{"compound": "thallium gallium selenide (TlGaSe2)", "space_group": "I4/mcm", "method": "r2SCAN+rVV10", "lowest optical vibration at Γ [cm⁻¹]": 19, "highest vibration at Γ, with the longitudinal shift [cm⁻¹]": 276, "mean frequency of the polar vibrations [cm⁻¹]": 27}